DFT results

Q: What does PBEsol give for Ga2PtLa(1 0 0) (Cmcm, orthorhombic) (film thickness 8.7 Å)?
A: The surface energy σ is 1.25 J m⁻².

Task: estimate the r2SCAN result for Sn7Au2Ni4(1 0 0) (C2/m, monoclinic) (film thickness 6.6 Å).
Answer: surface energy σ 0.94 J m⁻²

Task: estimate the LDA result for Cr8Mo(1 0 1) (I4/mmm, tetragonal) (film thickness 5.4 Å) (remark: doubtful: it includes the strain energy of another functional's geometry).
Answer: surface energy σ 3.98 J m⁻²

Q: What does HSE06 give for MoVTa4(1 1 0) (P4/mmm, tetragonal) (film thickness 9.0 Å) (remark: doubtful: it includes the strain energy of another functional's geometry)?
A: The surface energy σ is 2.67 J m⁻².

Q: What does PBEsol give for the (100) surface of Ti4CrGa3 (I4/mmm) (8.5 Å film)?
A: The surface energy σ is 1.92 J m⁻².

Task: estimate the PBEsol result for the (100) surface of CaCuAl (Pnma) (7.0 Å film).
Answer: surface energy σ 1.12 J m⁻²

Q: What does r2SCAN give for the (001) surface of CoNi2 (Immm) (7.3 Å film) (remark: doubtful: it includes the strain energy of another functional's geometry)?
A: The surface energy σ is 2.52 J m⁻².

Q: What does HSE06 give for IrY3(0 1 0) (Pnma, orthorhombic) (film thickness 4.6 Å) (remark: doubtful: it includes the strain energy of another functional's geometry)?
A: The surface energy σ is 0.88 J m⁻².

Task: estimate the HISS result for Cu6Pt(0 0 1) (I4/mmm, tetragonal) (film thickness 11.4 Å) (remark: doubtful: it includes the strain energy of another functional's geometry).
Answer: surface energy σ 1.44 J m⁻²

Task: estimate the r2SCAN result for RuU2C2(0 0 1) (I4/mmm, tetragonal) (film thickness 12.3 Å) (remark: doubtful).
Answer: surface energy σ 1.90 J m⁻²

Q: What does N12 give for the (11-20) surface of BiSF (P63mc) (6.0 Å film) (remark: doubtful: it includes the strain energy of another functional's geometry)?
A: The surface energy σ is 0.37 J m⁻².

Q: What does LDA give for InAg2(0 1 0) (Pnma, orthorhombic) (film thickness 8.4 Å) (remark: doubtful: it includes the strain energy of another functional's geometry)?
A: The surface energy σ is 1.05 J m⁻².

Q: What does SevenNet-l3i5 (machine-learned potential) give for CuAl2-type NiTa2(1 0 0) (film thickness 9.2 Å)?
A: The surface energy σ is 2.19 J m⁻².

Task: estimate the PBEsol result for Ni4Pt5(1 1 0) (I4/mmm, tetragonal) (film thickness 5.7 Å).
Answer: surface energy σ 2.23 J m⁻²

Task: estimate the LDA result for the (010) surface of Rh5Sn (Cmmm) (17.4 Å film) (remark: doubtful: it includes the strain energy of another functional's geometry).
Answer: surface energy σ 3.18 J m⁻²

Task: estimate the r2SCAN result for Ru2Ti3(1 0 1) (P4/mmm, tetragonal) (film thickness 9.0 Å).
Answer: surface energy σ 2.82 J m⁻²

Q: What does EAM (force field) give for Ni5Fe4(1 0 0) (I4/mmm, tetragonal) (film thickness 11.3 Å)?
A: The surface energy σ is 2.00 J m⁻².

Q: What does LDA give for Cu7Ni3(0 1 0) (C2/m, monoclinic) (film thickness 7.1 Å) (remark: doubtful: it includes the strain energy of another functional's geometry)?
A: The surface energy σ is 2.28 J m⁻².

Q: What does LDA give for the (001) surface of Ti2NbSi6 (C222) (19.7 Å film) (remark: doubtful: it includes the strain energy of another functional's geometry)?
A: The surface energy σ is 2.27 J m⁻².

Task: estimate the HSE06 result for the (001) surface of UMoC2 (Pnma) (16.5 Å film) (remark: doubtful: it includes the strain energy of another functional's geometry).
Answer: surface energy σ 3.28 J m⁻²

Q: What does PBEsol give for the (100) surface of Be3ZnO4 (I-42m) (10.0 Å film)?
A: The surface energy σ is 3.15 J m⁻².

Task: estimate the r2SCAN result for the (10-10) surface of dinickel silicide (Ni2Si) (P-62m, hexagonal) (film thickness 11.1 Å).
Answer: surface energy σ 2.29 J m⁻²

Task: estimate the HSE06 result for In2PSb(0 1 0) (P21/m, monoclinic) (film thickness 11.0 Å) (remark: doubtful: it includes the strain energy of another functional's geometry).
Answer: surface energy σ 0.31 J m⁻²

Q: What does PBEsol give for the (11-20) surface of RuCoCu2Al6 (P3m1) (6.1 Å film)?
A: The surface energy σ is 1.73 J m⁻².